Task: estimate the CCSD(T)//PBE0-D3(BJ) result for the gas-phase reaction BiH2(NEtMe) → BiH2(NHMe) + C2H4 (remark: not checked against measurements).
Answer: ΔH‡ (298 K), one step 246.8 kJ/mol

Q: What does ωB97X-D3(BJ) give for gaseous Ga(OAc)3 (name: tris(acetato)gallium)?
A: The net Hirshfeld charge on the Ga atom is 0.58 e and the Hirshfeld charge on each acetato ligand is -0.19 e.

Q: What does r2SCAN+rVV10 give for Ni_i in orthorhombic germanium selenide (remark: this charge state isn't settled)?
A: The r_min(Ni–Ge), charge state q = +2 is 2.31 Å.

Task: estimate the B3LYP-D4/C-PCM result for the first intermediate in the aqueous cleavage of the Si-O bond of Si(OH)3-OH by HF with H3PO4 (3 further explicit waters, etchant at 1 mol/L, its parts already together, associative path; at this point: adduct).
Answer: interatomic distance r(Si-O) for the bond to the departing group 1.687 Å, Si–F distance to the incoming group 1.739 Å and angle of the new bond relative to the bond to the leaving group 90 deg

Q: What does CCSD(T)//ωB97X-D3(BJ) give for gaseous RuBr2(CO)2 (name: dibromodicarbonylruthenium) (remark: not checked against measurements)?
A: The first vertical ionization energy is 9.19 eV, the vertical electron affinity (VEA) is 2.19 eV, the electron affinity (adiabatic) is 3.25 eV and the vertical photodetachment energy of the anion is 4.56 eV.

Task: estimate the r2SCAN+rVV10 result for wurtzite AlN with 16.7% Er on the cation sublattice (0 GPa, Al40Er8N48 quasirandom supercell, single configuration, one polar domain) (remark: not checked against measurements).
Answer: e33 1.79 C/m², e31 -0.71 C/m², e15 -0.36 C/m² and e31,f -1.45 C/m²

Q: What does DFT-r2SCAN give for a Ga atom (bonded to 4 O; 3.66 Å from the defect) at an O vacancy holding one H (charge -1; as H on metal; the missing O was bonded to 1 In, 1 Ga and 2 Zn; nearest metals Ga at 1.5 Å, Zn at 1.9 Å, Zn at 2.6 Å, In at 2.7 Å and Ga at 3.6 Å) in amorphous In-Ga-Zn oxide (In:Ga:Zn = 1:3:2) (remark: such values missed their lab check; a learned potential made the glass; it may ionize in a larger cell; metals trap two of the electrons, and in HSE06 such forms are almost never as stable as charge +1)?
A: The ⁷¹Ga quadrupolar coupling constant C_Q is -19.0 MHz and the asymmetry parameter of the nuclear quadrupole interaction is 0.29.

Q: What does CCSD(T)//ωB97X-D3(BJ) give for the gas-phase dissociative electron attachment e⁻ + ZrOCl2 → ZrOCl + Cl⁻ (remark: not checked against measurements)?
A: The reaction threshold energy from thermochemistry at 0 K is 1.55 eV.